DFT results

Task: estimate the DFT (r2SCAN) result for orthorhombic MgH₂ (magnesium hydride) in Pbca, no. 61.
Answer: magnetic moment per atom 0.00 μ_B/atom

Task: estimate the r²SCAN+rVV10, against HSE06's band edges result for interstitial N in MgCdZn2Se4 in I-42m.
Answer: donor ionization energy ΔE_D from the conduction band edge 1.85 eV, acceptor ionization energy 1.65 eV and distance of the deepest charge transition level from the closer band edge 0.78 eV

Task: estimate the DFT (r2SCAN) result for triclinic Li₆Zn₃(BO₃)₄ in P1̄, no. 2.
Answer: ΔH_f -2.31 eV/atom

Task: estimate the DFT (r2SCAN) result for orthorhombic Ru₂P (diruthenium phosphide) in Pnma, no. 62.
Answer: ΔH_f -0.45 eV/atom

Q: What does r²SCAN+rVV10 give for rhombohedral YInTe₂ in R3̄m, no. 166?
A: The ΔH_f is -1.14 eV/atom.

Task: estimate the r²SCANh result for triclinic Bi₈Ir₇SiO₃₂ in P1, no. 1.
Answer: average volume per atom 12.4 A^3/atom

Q: What does DFT (r2SCAN) give for a neutral N vacancy in TaW4N6 in P63/mcm (N-rich)?
A: The formation energy is 3.05 eV.

Q: What does DFT (PBEsol) give for a (001)-oriented tetragonal CePt₂Be₂N surface in I4/mmm, no. 139?
A: The surface energy is 1.68 J/m^2.